Computed values

| Compound | Space group | Method | Remark | Result |
|---|---|---|---|---|
| Na2CuPS4 | I-42m | mBJ | - | orientationally averaged effective hole mass (harmonic average) 3.673 m₀ |
| Al2Ga2P3Sb | Cm | r²SCAN | - | orientationally averaged effective hole mass (harmonic average) 0.250 m₀; maximum phonon frequency at Γ (simulation cell) 446.7 cm-1 |
| La2YMoO6 | P1 | r²SCAN | not the ground state | orientationally averaged effective hole mass (harmonic average) 3.942 m₀; maximum phonon frequency at Γ (simulation cell) 582.4 cm-1; largest on-site spin moment 1.978 μB; E_mix (ref. Y3MoO6 and La3MoO6, both R-3) 11.30 meV atom⁻¹ |
| Pb4Se2TeS | Cm | LDA | doubtful: the gap is so narrow that the bands may be inverted | orientationally averaged effective hole mass (harmonic average) 0.085 m₀ |
| MgRbSbI6 | P312 | AM05 | doubtful | orientationally averaged effective hole mass (harmonic average) 4.444 m₀ |
| Ga4PAsSb2 | Amm2 | r2SCAN+D4 | - | orientationally averaged effective hole mass (harmonic average) 0.096 m₀ |
| SbInF6 | R-3 | r²SCAN | doubtful | orientationally averaged effective hole mass (harmonic average) 1.631 m₀ |
| Lu3CuSb2Te2 | P-4m2 | SOGGA | - | orientationally averaged effective hole mass (harmonic average) 0.700 m₀ |
| Ca2GaSbO6 | C2/m | GGA-PBEsol | doubtful | orientationally averaged effective hole mass (harmonic average) 1.694 m₀ |
| Ba4Si2Se3S5 | P1 | AM05 | doubtful | orientationally averaged effective hole mass (harmonic average) 0.545 m₀ |
| Pb2HgICl3 | Cm | r²SCAN | - | orientationally averaged effective hole mass (harmonic average) 0.716 m₀; maximum phonon frequency at Γ (simulation cell) 181.8 cm-1 |
| ZnHgMg4O6 | C2/m | r²SCAN | doubtful | orientationally averaged effective hole mass (harmonic average) 3.403 m₀ |
| Bi2S2Se | R-3m | rVV10 | - | orientationally averaged effective hole mass (harmonic average) 0.380 m₀; shear modulus (VRH average) 21.89 GPa; Young's modulus (Voigt–Reuss–Hill average) 55.15 GPa; c11 86.52 GPa; c12 27.48 GPa |
| Ge2O3 | R-3 | HLE16 | - | orientationally averaged effective hole mass (harmonic average) 0.919 m₀ |
| Zn2HgCdTe4 | Cm | GGA-PBEsol | - | orientationally averaged effective hole mass (harmonic average) 0.135 m₀; shear modulus (VRH average) 17.56 GPa; Young's modulus (Voigt–Reuss–Hill average) 46.61 GPa; νH 0.327; polycrystalline P-wave velocity 3.271 km s⁻¹; transverse acoustic velocity vT in polycrystalline form 1.658 km s⁻¹ |
| InGa2Sc2N5 | Immm | r²SCAN | doubtful | orientationally averaged effective hole mass (harmonic average) 0.489 m₀ |